Simulation summary

MgO (No. 225), Pb atom occupying a Mg lattice site, charge +1, spin 1/2, about Oh symmetry, nucleus: Pb with 6 O at 2.24 Å, part of the defect and with the most spin by HSE06 hybrid DFT (remark: the isotropic part lacks core polarization) → smallest-magnitude principal value of the ²⁰⁷Pb hyperfine tensor 41607 MHz, lead-207 (²⁰⁷Pb) principal hyperfine value, middle in size 41607 MHz, principal ²⁰⁷Pb hyperfine coupling constant of largest magnitude 41607 MHz
wurtzite ZnO (P63mc), Pb on Zn's site, charge +1, spin 1/2, about C3v symmetry, nucleus: Pb with 4 O at 2.17 to 2.19 Å, part of the defect and with the most spin by HSE06 hybrid DFT (remark: the isotropic part lacks core polarization) → smallest-magnitude principal value of the ²⁰⁷Pb hyperfine tensor 26652 MHz, lead-207 (²⁰⁷Pb) principal hyperfine value, middle in size 26652 MHz, principal ²⁰⁷Pb hyperfine coupling constant of largest magnitude 26660 MHz